Calculated properties

Q: What does LDA give for a 2D sheet of Sb₃InGa₂Se₆Te₃ (remark: doubtful: it includes the strain energy of another functional's geometry)?
A: The enthalpy of mixing from the two-dimensional end members SbGaSe₂Te and SbInSe₂Te of the same structure type is -1.695 meV atom⁻¹.